DFT results

| Formula | Space group | System | Theory | Result |
|---|---|---|---|---|
| Sc3RhIn3Sn2 | P-62m | (10-10) surface, 6.3 Å film | HISS | density of electronic states g(E) within roughly 0.2 eV on either side of the Fermi level 0.566 states/eV per atom |
| Y8As3Te4S | No. 166 | chlorine on the tellurium site (site 2 of 2), 25% Cl substitution | vdW-DF-cx | density of electronic states g(E) within roughly 0.4 eV on either side of the Fermi level 0.418 states/eV per atom |